First-principles data

Compound; Symmetry; System; Method; Remark; Result
AgNiS2; P63/mmc; (11-20) surface, 6.6 Å film; HSE06; doubtful: it includes the strain energy of another functional's geometry; surface energy 0.4 J m-2
YbCu4Cd; F-43m; V_Cd^0 defect, 24 atoms per supercell, pure elements as reference; r2SCAN; -; defect formation energy 1.5 eV
Hf3Zr5N8; R-3m; C_N defect (next to 3 Hf and 3 Zr), 1/16 substitution; r2SCAN; -; "lattice parameter a 6.456 Å; c 15.89 Å; average nearest-neighbor distance at the 6-coordinate dopant site 2.266 Å; volume change per atom 0.497 %"
dilanthanum triselenide; P2_1/m; (100) face, 8.2-Å-thick slab; HISS; -; ionization potential (IP) 5.9 eV
cubic double perovskite strontium aluminum niobate; -; Ta_Sr defect, 1/8 substitution; r2SCAN; -; "theoretical largest gap near EF 2.130 eV; theoretical E_gap (HOMO-LUMO) 0.986 eV"
Sr5Se4Te; I4/m; (100) surface, 14.9 Å film; PET-OMAD-S+D3(BJ) (machine-learned potential); -; surface energy 0.8 J m-2
AuAg2In; P-3m1; -; HSEsol; -; theoretical band gap 0.0 eV
Ta10Ga6C; P-31m; Si_Ga defect, 1/12 substitution; r2SCAN; -; "lattice parameter a 7.676 Å; c 5.243 Å; average nearest-neighbor distance at the 12-coordinate dopant site 2.825 Å; volume change per atom -0.412 %"